Computed values

crystal; space group; case; measured; functional; remark; magnetic moment [μB/atom]
cubic CrRu intermetallic; Pm-3m, #221; -; -; WC; -; 0.9
orthorhombic YMnRuGe2 (yttrium manganese ruthenium germanide); F222, #22; -; -; LDA; -; 0.5
tetragonal Sr2MnSnO6 (strontium manganese tin oxide); I4/m, #87; +2.4% (001) biaxial strain, out-of-plane dimension fixed; -; DD-r²SCANH; -; 0.3
wolframite NiWO4; -; under biaxial strain of +2% in the (001) plane; -; TASK; not the ground state; 0.3
orthorhombic Ca3Mn2O5 (calcium manganese oxide); Immm, #71; -; -; LDA+SOC; -; 0.6
monoclinic NiV2O6 (nickel vanadium oxide); C2/m, #12; -; -; optB86b-vdW; -; 0.2
Co4AgRuAl4; P2/m; -; -; HSE06; -; 0.8
tetragonal Nd2BiO2 (neodymium bismuth oxide); I4/mmm, #139; -; -; PBEsol+SOC; -; 1.2
tetragonal Ti2Au3 intermetallic; P4/nmm, #129; -; -; LDA (VWN); -; 0.0
rhombohedral FrOsF6 (francium osmium fluoride); R-3m, #166; -; -; optB86b-vdW; -; 0.4
tetragonal FeIr3 intermetallic; P4/mmm, #123; under biaxial strain of +2.25% in the (001) plane; -; LDA; -; 0.0
rhombohedral CsNdO2 (cesium neodymium oxide); R-3m, #166; pressure: 2 GPa; -; r²SCAN; -; 0.8
tetragonal Mn3Ge (manganese germanide); I4/mmm, #139; -; saturation moment per atom 0.23 μB (D0_22, 298 K, composition Mn3.4Ge); PBEsol; not the ground state; 1.2
rhombohedral MgMnC2O6; R-3, #148; under biaxial strain of -1.5% in the (10-10) plane; -; M08-SO; -; 0.5
tetragonal LaMn2Al2C (lanthanum manganese aluminum carbide); P4/mmm, #123; -; -; r²SCAN; doubtful: the run may have ended in a false, metastable or unconverged electronic or spin state; 0.4
VGe2I6; C2/m; -; -; r²SCAN; -; 0.3
orthorhombic Gd2Mn2Si5Ge; Amm2, #38; -; -; optB88-vdW+U; -; 1.4
MoPt3; Pm-3m; on the lattice of CrPt3; -; r²SCAN+SOC; -; 0.5
tetragonal FePdCu2 intermetallic; P4mm, #99; uniaxial [100] strain of +2%; -; PBEsol; -; 0.7
orthorhombic VPSe; Immm, #71; -; -; PBEsol; -; 0.1
orthorhombic CuGeO3; -; -; -; optB86b-vdW+U; not the ground state; 0.2
trigonal Li3CeBi2 intermetallic; P-3m1, #164; under biaxial strain of +0.75% in the (10-10) plane; -; TASK; -; 0.2
rhombohedral CoNbO3 (cobalt niobium oxide); R-3, #148; -; -; HSE06; -; 0.0
xenotime-type GdAsO4; -; +3.38% shear, axes [110] and [001]; -; r²SCAN; -; 1.2
cubic BaSrCoNiO6; F-43m, #216; -; -; PBEsol+SOC; -; 0.3
tetragonal Sc2CoPd intermetallic; P4/mmm, #123; -; -; PBEsol; -; 0.1
orthorhombic Ca2VO3 (calcium vanadium oxide); Immm, #71; uniaxial [010] strain of +1.6%; -; BLYP; -; 0.0
orthorhombic NiPd5 intermetallic; Cmmm, #65; -; -; r²SCAN; -; 0.5
rhombohedral KGdTe2 (potassium gadolinium telluride); R-3m, #166; uniaxial [0001] strain of +1.6%; -; r²SCAN0; -; 1.8
RhCu; P4/mmm; -; -; PBEsol; -; 0.2
monoclinic CsVTe2 (cesium vanadium telluride); C2/c, #15; -; -; LDA; -; 0.4
hexagonal CrSe (chromium selenide); P6_3/mmc, #194; -; -; OFR2; not the ground state; 2.0